First-principles data

Crystal	Space group	System	Theory	Lowest q = 0 optical phonon frequency ν_opt (minus sign if imaginary) [cm⁻¹]
delta-titanium hydride	Fm-3m	-2.25% (110) biaxial strain, out-of-plane dimension fixed	PET-OMat-S (machine-learned potential)	1134